{"formula": "bare (100)-oriented TiN relative to amorphous Si3N4 with surface group densities of 4.3 nm⁻² for NH2 and 4.3 nm⁻² for NH", "case": "initial uptake of tricarbonyl(trimethylenemethane)ruthenium after the inhibitor hexanethiol (100 Pa; a layer with a one-molecule gap in each cell wherever it stays), gas-phase precursor at a pressure of 10 Pa", "xc": "transition-state theory on r2SCAN+rVV10 (no better than guessing on published processes)", "remark": "this method missed its lab check on sticking probabilities; first steps on ideal surfaces, not a film's selectivity; one patch of a glass that a learned potential made; the limits are for a further step that takes 1 s or no time; the slab has a lower form; this approach missed its lab check on selectivity; uptake on Si3N4 is rough; uptake on TiN(100) is rough", "lower limit of log10 of the uptake rate on TiN(100) over that on Si3N4 (150 °C)": -25.5, "lower limit of log10 of the uptake rate on TiN(100) over that on Si3N4 (250 °C)": -21.0, "lower limit of log10 of the uptake rate on TiN(100) over that on Si3N4 (350 °C)": -17.9, "upper limit of log10 of the uptake rate on TiN(100) over that on Si3N4 (150 °C)": -13.3, "upper limit of log10 of the uptake rate on TiN(100) over that on Si3N4 (250 °C)": -9.3, "upper limit of log10 of the uptake rate on TiN(100) over that on Si3N4 (350 °C)": -8.2}